Calculated properties

With r²SCAN+U, we obtain for Li3MgNi3RuO8 [P2, #3] an E_form of -1.77 eV per atom.
With r²SCAN+rVV10, we obtain for Ru2SiO7 [P21] a density of 4.87 g/cm^3, an energy relative to competing phases of 32 meV atom⁻¹ and a crystal binding energy relative to isolated atoms of 5.45 eV per atom.